Computed values

Formula, Space group, Case, Theory, Surface energy [J/m²]
LiErO2, P21/c, (121) surface, DFT-r2SCAN, 1.04
InLuO₃(112̄0) surface, "R3̄, #148", -, DFT-r2SCAN, 1.46
AuLuO₂(112̄0) surface, "P6₃/mmc, #194", -, DFT-r2SCAN, 1.12
Cu₂HgS₄Si(105) surface, "I4̄2m, #121", -, DFT-r2SCAN, 0.47
CeO₅V₂(201) surface, "Pbam, #55", -, DFT-r2SCAN, 1.31
Bi₄CaMg₅(0001) surface, "P3̄m1, #164", -, r²SCAN+rVV10, 0.43
O₇Sc₂Ti₂(010) surface, "C2/c, #15", -, r²SCAN+U+rVV10, 1.24
ScGa3N4, Cm, (11-1) surface, DFT-r2SCAN, 1.61